1. La4CSeS2 [P2/m, monoclinic], on the lattice of Y4CSeS2: r²SCAN ⟨d_NN⟩ 2.688 Å, average La-site bond length (6 nearest neighbors) 2.757 Å
2. B19 TiPd [Pmma], +2.25% shear strain between [001] and [100]: r²SCAN ⟨d_NN⟩ 2.710 Å, minimum first-shell coordination distance d_min of Ti 2.710 Å, distance from Ti to its farthest first-shell neighbor 3.080 Å
3. ScInZr2C4 [Cmmm, orthorhombic], on the lattice of ScInZr2N4: r²SCAN ⟨d_NN⟩ 2.262 Å, average C-site bond length (6 nearest neighbors) 2.294 Å
4. NbNi2 [P6/mmm, hexagonal], on the lattice of MoNi2: r²SCAN ⟨d_NN⟩ 2.404 Å, average Nb-site bond length (14 nearest neighbors) 2.643 Å
5. LiHfNO [Pmmn, orthorhombic], on the lattice of LiTiNO: HSE ⟨d_NN⟩ 2.031 Å, average Hf-site bond length (6 nearest neighbors) 2.073 Å
6. Sc3SeS [P2/m, monoclinic], on the lattice of In3SeS: r²SCAN ⟨d_NN⟩ 2.731 Å, average Sc-site bond length (6 nearest neighbors) 3.067 Å
7. hexagonal Mg3BN3, +1.5% biaxial strain in the (0001) plane, other dimensions held: HSE ⟨d_NN⟩ 1.743 Å, minimum first-shell coordination distance d_min of N 1.339 Å, distance from N to its farthest first-shell neighbor 2.071 Å
8. alpha-SrSiO3 [C2/c, monoclinic], +1.6% biaxial strain in the (100) plane, other dimensions held: HSE ⟨d_NN⟩ 1.792 Å, minimum first-shell coordination distance d_min of O 1.596 Å, distance from O to its farthest first-shell neighbor 1.675 Å
9. La2AgMg [Amm2, orthorhombic], on the lattice of Sr2AgMg: GGA-PBEsol ⟨d_NN⟩ 3.127 Å, average La-site bond length (7 nearest neighbors) 3.505 Å
10. BaSrCu2S2F2 [P4mm], +3.6% shear strain between [110] and [001]: r²SCAN ⟨d_NN⟩ 2.442 Å, minimum first-shell coordination distance d_min of Ba 2.595 Å, distance from Ba to its farthest first-shell neighbor 2.633 Å
11. MgAuSn [F-43m, cubic], on the lattice of MgCuSn: r²SCAN ⟨d_NN⟩ 2.676 Å, average Au-site bond length (8 nearest neighbors) 2.676 Å
12. Ga2SbS4 [I4/m], +2.4% biaxial strain in the (001) plane, other dimensions held: r²SCAN ⟨d_NN⟩ 2.367 Å, minimum first-shell coordination distance d_min of S 2.298 Å, distance from S to its farthest first-shell neighbor 2.298 Å
13. Cs2KMoBr6 [Fm-3m, cubic], on the lattice of Cs2KMoCl6: HSE ⟨d_NN⟩ 2.844 Å, average distance from the Br site to its first coordination shell 2.542 Å
14. In2Ga2AlAs5 [R3m, rhombohedral], on the lattice of In2Ga2AlP5: r²SCAN ⟨d_NN⟩ 2.403 Å, average As-site bond length (4 nearest neighbors) 2.446 Å
15. TiRu2 [P-6m2, hexagonal], on the lattice of MoRu2: GGA-PBEsol ⟨d_NN⟩ 2.634 Å, average Ti-site bond length (12 nearest neighbors) 2.721 Å
16. CsAgCdO2 [C2/m, monoclinic], on the lattice of CsNaCdO2: HSE ⟨d_NN⟩ 2.392 Å, average Ag-site bond length (4 nearest neighbors) 2.398 Å
17. LaCo2Si2 [I4/mmm], on the lattice of LaOs2Si2: r²SCAN ⟨d_NN⟩ 2.524 Å, average Co-site bond length (4 nearest neighbors) 2.335 Å
18. BaMg3La2 [P4/mmm, tetragonal], -4.5% uniaxial strain along [110], other dimensions held: r²SCAN ⟨d_NN⟩ 3.406 Å, minimum first-shell coordination distance d_min of Mg 3.343 Å, distance from Mg to its farthest first-shell neighbor 3.981 Å
19. LaSc3GaN5 [R3m, rhombohedral], on the lattice of YSc3GaN5: r²SCAN ⟨d_NN⟩ 2.230 Å, average La-site bond length (6 nearest neighbors) 2.465 Å
20. InAl3P2Sb2 [C2, monoclinic], on the lattice of InGa3P2Sb2: r²SCAN ⟨d_NN⟩ 2.471 Å, average Al-site bond length (4 nearest neighbors) 2.519 Å
21. BaSeBr [Immm], on the lattice of BaSeI: r²SCAN ⟨d_NN⟩ 2.994 Å, average Br-site bond length (4 nearest neighbors) 3.449 Å
22. WRu2Ag [Cmcm], on the lattice of WRu2Ir: r²SCAN ⟨d_NN⟩ 2.616 Å, average Ag-site bond length (12 nearest neighbors) 2.731 Å
23. Rb2LiSbCl6 [Fm-3m, cubic], on the lattice of Rb2LiAlCl6: HSE ⟨d_NN⟩ 2.635 Å, average Sb-site bond length (6 nearest neighbors) 2.569 Å
24. Co2RhAl3 [Cmmm, orthorhombic], on the lattice of Ru2RhAl3: r²SCAN ⟨d_NN⟩ 2.541 Å, average Co-site bond length (8 nearest neighbors) 2.568 Å